Crystal  Symmetry  Case  Functional  Remark  Work function minus that of the bare surface [eV]
Cu  Fm-3m  solute Ru on the (111) surface, unreconstructed, with the B step (close-packed, with a triangular microfacet), on the vicinal (332) surface with terraces 11.7 Å wide, one Ru per 7.6 Å of step, with Ru in place of a top-layer Cu atom in the terrace's middle  PBEsol  converged only to about 0.04 eV  0.09
hexagonal Ru  P6_3/mmc  atomic hydrogen adsorbed on the (0001) surface, H adsorbed in an fcc hollow at the close-packed B-type step ({111}-like microfacet) and coordinated to 2 edge and 1 terrace Ru, one adsorbate per 8.1 Å of step, unreconstructed stepped (01-19) surface, alternating A- and B-type steps, average terrace width 10.5 Å  PBEsol  converged only to about 0.04 eV  -0.01